Simulation summary

At the r²SCAN level, monoclinic MoAl3 (C2/m, No. 12) shows a ρλ product along the least favorable axis of 971 ×10⁻¹⁶ Ω m².
At the r²SCAN level, rhombohedral SrAg2Al (R-3m, No. 166) shows a ρλ product along the least favorable axis of 34.2 ×10⁻¹⁶ Ω m².
According to r²SCAN, tetragonal VMoPt4 (P4/mmm, No. 123) has a ρλ product along the least favorable axis of 33.0 ×10⁻¹⁶ Ω m².
At the r²SCAN level, tetragonal MgZr3Zn4 (I4/mmm, No. 139) shows a ρλ product along the least favorable axis of 37.3 ×10⁻¹⁶ Ω m².
At the r²SCAN level, HfTiB3 (Cmcm) shows a ρλ product along the least favorable axis of 22.3 ×10⁻¹⁶ Ω m².
According to r²SCAN, tetragonal Rh6PdPt (P4/mmm, No. 123) has a ρλ product along the least favorable axis of 4.46 ×10⁻¹⁶ Ω m².
According to r²SCAN, orthorhombic MgRh2B (Pmma, No. 51) has a ρλ product along the least favorable axis of 16.1 ×10⁻¹⁶ Ω m².
At the r²SCAN level, triclinic Zr6AgO (P-1, No. 2) shows a ρλ product along the least favorable axis of 28.6 ×10⁻¹⁶ Ω m².